We ran HSE06 on Sc2BiSe (space group R3m) and found that its DOS near EF (about ±0.2 eV) is 0.439 states/eV per atom and its average vF is 4.486 10⁵ m/s.
When HfTiRuNi (space group P4mm) is calculated with HSE06, the DOS near EF (about ±0.2 eV) is 0.484 states/eV per atom and the average vF is 5.596 10⁵ m/s.
When CsCuBr3 (space group P63/mmc) is calculated with PBEsol, the DOS near EF (about ±0.2 eV) is 0.893 states/eV per atom, the spin polarization ratio near the Fermi energy is -35.54 % and the maximum local spin moment is 0.284 Bohr magnetons.
When TiNbCo5Ni (space group Pmm2) is calculated with MS1 (remark: doubtful: the cells may be in different spin or electronic states, so their differences needn't come from the stated change), the DOS near EF (about ±0.2 eV) is 0.403 states/eV per atom.
We ran optB86b-vdW on TiRu7 (space group Fm-3m) and found that its DOS near EF (about ±0.2 eV) is 1.103 states/eV per atom.
We ran optB88-vdW on PtCu6In (space group P-6m2) and found that its DOS near EF (about ±0.2 eV) is 0.330 states/eV per atom.
When BaCu2Sn2 (space group P4/nmm) is calculated with r2SCAN+D3(BJ) (remark: doubtful), the DOS near EF (about ±0.2 eV) is 0.529 states/eV per atom.
When Hf3Zr3PdSb2 (space group P-62m) (+4.5% biaxial strain parallel to (0001), zero out-of-plane strain) is calculated with SCAN, the DOS near EF (about ±0.2 eV) is 0.559 states/eV per atom.
We ran r²SCAN on D022 TaPd3 (space group I4/mmm) and found that its DOS near EF (about ±0.2 eV) is 0.341 states/eV per atom and its average vF is 5.552 10⁵ m/s.
When Y2AsTe (space group R-3m) is calculated with LDA (remark: doubtful), the DOS near EF (about ±0.2 eV) is 0.362 states/eV per atom and the average vF is 6.368 10⁵ m/s.
When Mn2Ga2Si (space group P-3m1) ((0001)-plane biaxial strain: -1%) is calculated with PBEsol, the DOS near EF (about ±0.2 eV) is 0.629 states/eV per atom, the spin polarization ratio near the Fermi energy is 27.20 %, the maximum local spin moment is 1.740 Bohr magnetons, the magnetocrystalline anisotropy energy (MAE, easy axis positive) is 0.139 meV/atom, the magneto-crystalline anisotropy energy (MAE) per volume (positive values favour an easy axis) is 1.641 MJ/m³ and the orbital magnetic moment of the most magnetic element is 0.025 Bohr magnetons.
When Mn2NiMg3 (space group P4/mmm) (constrained to the Mn2NiAl3 lattice) is calculated with WC, the DOS near EF (about ±0.2 eV) is 0.583 states/eV per atom, the spin polarization ratio near the Fermi energy is -37.76 % and the maximum local spin moment is 2.642 Bohr magnetons.
We ran HSE06 on Cd2ScPd3 (space group P4/mmm) (constrained to the Mg2ScPd3 lattice) and found that its DOS near EF (about ±0.2 eV) is 0.336 states/eV per atom.
We ran rSCAN on Rb2Al2PbSn (space group P4mm) (shear strain of +6.75% between the [110] and [001] directions) (remark: doubtful) and found that its DOS near EF (about ±0.2 eV) is 0.150 states/eV per atom.
When hexagonal TeSb2 (pressure: 1 GPa) is calculated with TASK, the DOS near EF (about ±0.2 eV) is 0.071 states/eV per atom.
When BaSrMnVO6 (space group F-43m) is calculated with AM05+SOC, the DOS near EF (about ±0.2 eV) is 0.234 states/eV per atom, the maximum local spin moment is 2.268 Bohr magnetons and the highest atom-resolved orbital moment mL in absolute value is 0.015 Bohr magnetons.